{"formula": "In3GaO6", "sg": "#206", "xc": "HSE06", "atomic volume [Å3/atom]": 12.2}
{"formula": "BeSi2CN2", "sg": "#36", "xc": "HSE06", "atomic volume [Å3/atom]": 8.9}
{"formula": "γ-Ca3(PO4)2", "xc": "an optimally tuned hybrid (PBE-based)", "calculated Eg,dir − Eg,fund (OT hybrid functional) [eV]": 0.00, "tuned short-range exact-exchange mixing parameter [%]": 34.1, "spread of the Wannier function used for tuning [Å²]": 2.11}
{"formula": "GeSi7", "sg": "#4", "xc": "HSE06", "calculated E_gap [eV]": 1.48}
{"formula": "Sr7CuIr16O48 (0001)", "sg": "#157", "xc": "r2SCAN", "remark": "may be polar", "γ_surf [J/m2]": 0.76}
{"formula": "Ta3WCo8BeGa3", "sg": "#221", "xc": "r2SCAN", "heat of formation [eV/atom]": -0.25}
{"formula": "Mo2MnSi2", "sg": "P4/mbm", "case": "(221) surface", "xc": "r2SCAN", "γ_surf [J/m2]": 2.07}
{"formula": "ScNbFe3Ni", "sg": "R3m", "xc": "r2SCAN", "largest site-resolved magnetic moment [μB]": 2.49, "saturation magnetic polarisation Js [T]": 0.00, "modulus of the electron spin polarization P(EF) [%]": 0.00}
{"formula": "Li2YPt3", "sg": "P6/mmm", "case": "neutral Pt vacancy, Pt-rich", "xc": "r2SCAN", "ΔEf [eV]": 2.16}
{"formula": "CsLa2PS2 (0001)", "sg": "#164", "xc": "band alignment in G0W0 (on r2SCAN's bands)", "quasiparticle ionisation energy (IE) from G_0W_0 [eV]": 2.07, "electron affinity χ of the lowest-energy surface from G_0W_0 [eV]": 0.15}
{"formula": "V3Fe3Si2", "sg": "#155", "xc": "r2SCAN", "ρ [g/cm³]": 6.58, "energy above the convex hull of competing phases [meV per atom]": 117, "cohesive energy [eV/atom]": 4.96, "D(EF) [per eV per atom]": 0.68}
{"formula": "K12PdTi11S30", "sg": "#1", "xc": "r2SCANh", "atomic volume [Å3/atom]": 24.2}